First-principles data

Task: estimate the WC result for tetragonal Co4 Ga6 Ni1 Pt1 (I4/mmm) (remark: doubtful: it includes the strain energy of another functional's geometry).
Answer: energy of mixing from Co2NiGa3 and Co2PtGa3 in the P4/mmm structure -0.887 meV/atom